Simulation summary

When the band of the Si-C stretch of CH bonded to two C and Si (mixed with the motion of the slab's own bonds; one mode per cell) at the reacting site after the step Si-H* + CoCp2 → Si-C5H5* + CoH(C5H5) on H-terminated Si(100)-(2×1) (one H per dimer atom) (simulation cell of 1.2 nm²) is calculated with PBEsol (remark: not checked against measurements; the product may have lower forms; less sure, as it couples to atoms that were held; rough, from few k-points), the in-plane infrared intensity Ix + Iy per cell is 21 km/mol.